Calculated properties

NaRhF6 (space group R-3)
functional: SevenNet-0 (machine-learned potential)
remark: doubtful: it relaxed to a cell whose proportions differ from the given one's by over 8%
V/N: 15.8 Å^3/atom

BaSr2Ga (space group P4mm, No. 99)
functional: DFT (r2SCAN)
density of electronic states g(E) within roughly 0.2 eV on either side of the Fermi level: 0.750 states/eV per atom
⟨vF⟩: 3.287 10⁵ m/s
orientationally averaged unscreened plasma frequency: 2.616 eV
Drude plasma frequency for light polarized in the basal plane: 2.759 eV
intraband plasma frequency ωp (E ∥ c): 2.303 eV
ρ × λ (directional average): 31.79 10⁻¹⁶ Ω m²